{"compound": "gaseous RhFCl⁺", "system": "triplet, cation of: chlorofluororhodium", "method": "ωB97X-D3(BJ)", "remark": "a ground state's spin is unsure", "vibrational zero-point energy [eV]": 0.093}
{"compound": "bare Cu(111) surface", "system": "inhibitor layer of CF3COOH (bound by CF3COOH → C2O2F3* + ½ H2), 1.48 nm² surface unit cell", "method": "r2SCAN+rVV10", "remark": "this method missed its lab check on layers' densities and losses", "saturation uptake per unit area, until sites run out or further molecules gain over 0.5 eV less than the first [molecules per nm²]": 6.1}